DFT results

Calculations on a (01-12)-oriented surface of V₂Ti₄O₉ (space group P-3c1) with r2SCAN meta-GGA yield an E_vac − E_VBM of 3.1 eV. With r2SCAN meta-GGA, we obtain for Ga₈Mn₉S₂₀ (space group P3m1) an E_f of -0.9 eV/atom. With r2SCAN meta-GGA, we obtain for phenacite-type WLi₂O₄ an electron self-trapping energy of 1.08 eV, a separation between the self-trapped electron level and the bottom of the conduction band of 2.41 eV and a depth of the self-trapped electron level on W of 2.41 eV. With r2SCAN meta-GGA, we obtain for the (011) surface of La2AcNi6B6C3 (space group Immm) (no spin) a vacuum work function of 2.1 eV. With the study of a defect (r2SCAN+rVV10, against HSE06's band edges), we obtain for H at an interstitial site (Hᵢ) in Al₃GaSb₂As₂ (space group P-4m2) a mid-gap defect formation energy in the most favourable chemical-potential limit of 1.46 eV. With HSE06 hybrid DFT, we obtain for Cd₂I₂BrCl (space group Cmc2₁) a theoretical direct gap Eg^dir of 3.14 eV, a theoretical band-gap energy (incl. SOC) of 3.07 eV, a mass density of 3.91 g/cm³ and an energy relative to the most stable decomposition products of 27 meV/atom. With r2SCAN+rVV10, we obtain for SnCdF₆ (space group Pn-3) a bulk elastic modulus of 25 GPa. With r2SCAN+rVV10, we obtain for GaRbGe (space group P4/nmm) a bulk elastic modulus of 24 GPa. Calculations on Bi₆LaSbS₁₂ (space group P2₁/m) with r2SCAN+rVV10 yield a mass density of 6.29 g/cm³, an energy relative to the most stable decomposition products of 16 meV/atom and a cohesive energy (E_coh) of 3.65 eV/atom. With r2SCAN meta-GGA, we obtain for Pt₂₃Ti₃Mg₂ (space group R-3m) a bulk elastic modulus of 245 GPa. Calculations on Co₅₉Mn₂₀ (space group I-4) with r2SCAN meta-GGA yield a mass density of 8.30 g/cm³, an energy relative to the most stable decomposition products of 37 meV/atom, a cohesive energy (E_coh) of 4.42 eV/atom and a total density of states (TDOS) at EF of 0.60 per eV per atom. Calculations on HfSr₃Ge₂O₉ (space group P-3m1) with r2SCAN meta-GGA yield a magnetization M of 0.0 μB/atom. Calculations on ZrGeSi (space group Cmcm) with r2SCAN meta-GGA yield an E_f of -0.6 eV/atom. Calculations on SiC (space group Cmc21) with r2SCAN meta-GGA yield a shear modulus of elasticity of 152 GPa and an E-modulus of 363 GPa. When SiC (alpha, P63mc) is measured, the shear modulus is 180 GPa (ceramic, 298 K, sintered, nearly fully dense, B and C sintering aids). When SiC (phase not stated) is measured, the Young's modulus is 450 GPa (approximate). Calculations on Zr₈KGe₈Sb₄Te₄ (space group Cmmm) with r2SCAN+rVV10 yield an average volume per atom of 24 Å3/atom. With r2SCAN meta-GGA, we obtain for a (100)-oriented surface of SnGe₃S₆ (space group P2₁) a surface energy γ of 0.0 J/m². Calculations on Ru₃Si₄ (space group I4₁22) with r2SCAN, from the Fermi surface yield an average Drude plasma frequency of 2.18 eV. Calculations on a (041)-oriented surface of AuMg₂Y (space group Cmcm) with r2SCAN meta-GGA yield a vacuum work function of 3.3 eV. Calculations on Hf₂Se₃ (space group Fddd) with r2SCAN meta-GGA yield an average volume per atom of 22 Å3/atom. With the study of a defect (r2SCAN, against HSE06's band edges, with one trapped carrier's self-interaction removed), we obtain for a Mg atom occupying an Al lattice site (MgAl) in Al₁₀BeSi₅C₄N₁₂ (space group P3m1) a mid-gap defect formation energy in the most favourable chemical-potential limit of 0.41 eV. Calculations on a (116)-oriented surface of CoFe₂ (space group I4/mmm) with r2SCAN meta-GGA yield a surface energy γ of 2.9 J/m². Calculations on CuNiH (space group P4/nmm) with r2SCAN meta-GGA yield a mass density of 8.54 g/cm³, an energy relative to the most stable decomposition products of 3 meV/atom, a cohesive energy (E_coh) of 3.63 eV/atom and a total density of states (TDOS) at EF of 0.29 per eV per atom. With r2SCAN meta-GGA, we obtain for NdLaLiSbO₆ (space group P-1) (remark: 4f levels left out) a theoretical VBM–CBM gap of 4.9 eV. Calculations on V₉Mg₃O₁₆ (space group P-4m2) with r2SCAN meta-GGA yield an average volume per atom of 11 Å3/atom. Calculations on TiGe2O6 (space group C2/c) with r2SCAN meta-GGA yield a mass density of 3.65 g/cm³ and a cohesive energy (E_coh) of 5.52 eV/atom. Calculations on CsInS2 (space group I4/mcm) with r2SCAN+rVV10 yield a shear modulus of elasticity of 15 GPa and an E-modulus of 38 GPa. With r2SCAN+rVV10, we obtain for Ba2Nb2O7 (space group Pnma) an E_f of -3.2 eV/atom. Calculations on LaPd6ThS8 (space group Pm-3) with r2SCAN meta-GGA yield an average volume per atom of 19 Å3/atom. With r2SCAN+rVV10, we obtain for SnGe₄Si₃ (space group P-43m) a bulk elastic modulus of 77 GPa. Calculations on a (010)-oriented surface of AlSi₂C₂N (space group Pmn2₁) with r2SCAN meta-GGA yield a surface energy γ of 2.3 J/m². With r2SCAN meta-GGA, we obtain for Al₂Si₃₄C₃₅O (space group Fmm2) a magnetization M of 0.0 μB/atom. With r2SCAN meta-GGA, we obtain for a (001)-oriented surface of Co₉GeSi₂ (space group Pmmn) a surface energy γ of 1.6 J/m².